Calculated properties

| formula | space group | functional | result |
|---|---|---|---|
| Pt2Rh2Ru | Immm | r2SCAN meta-GGA | energy of formation 0.0 eV/atom |
| SnPd6Te2 | I4mm | r2SCAN meta-GGA | resistivity times mean free path along worst axis 71.5 ×10⁻¹⁶ Ω m² |
| C30H38N6O2 | P-1 | r²SCAN+rVV10 | mean Bader basin volume (C) 9.1 Å³; mean Bader basin volume (H) 6.7 Å³; mean Bader basin volume (O) 13.5 Å³; mean Bader basin volume (N) 16.2 Å³ |
| RaTl3 | P63/mmc | r2SCAN meta-GGA | resistivity times mean free path along worst axis 34.2 ×10⁻¹⁶ Ω m² |
| ZnAg4La | F-43m | r2SCAN meta-GGA | colour CIELAB (L*) 84; colour CIELAB (a*) 1; colour CIELAB (b*) 6; colour CIELAB (C*) 7 |
| Pt8As | I4/mmm | r2SCAN meta-GGA | resistivity times mean free path along worst axis 8.75 ×10⁻¹⁶ Ω m² |
| UBr2Cl2 | C2/m | r²SCAN+rVV10 | volume 32 Å³/atom |
| GaAu4Sr2Si3 | P-4m2 | r2SCAN meta-GGA | reflectance (450 nm) 50 %; reflectance (550 nm) 54 %; reflectance (633 nm) 54 %; reflectance (650 nm) 57 % |
| TlCeMgBr6 | P-31c | r²SCAN+U | energy of formation -1.8 eV/atom |
| CaZnS2O8 | P-3 | r2SCAN meta-GGA | quadrupole coupling size (Zn) 4.01 MHz; highest NQR line (Zn) 1.20 MHz; field gradient Vzz (S) -1.51 ×10²¹ V/m²; field gradient's asymmetry (S) 0.00; quadrupole coupling size (S) 2.53 MHz; highest NQR line (S) 1.27 MHz |
| Ni2Pt3Zn | P4/mmm | r2SCAN meta-GGA | magnetisation 0.37 T; spin polarisation at Fermi level -58 % |
| InCo4Hf | F-43m | r2SCAN meta-GGA | unscreened plasma energy of free electrons 3.20 eV; lowest plasmon 15.86 eV; plasmonic quality −ε1/ε2 at 633 nm 0.08; sunlight absorbed by an opaque piece 40 %; daylight through a 10 nm film 18 %; mean interband ε2 from 800 to 2500 nm 41 |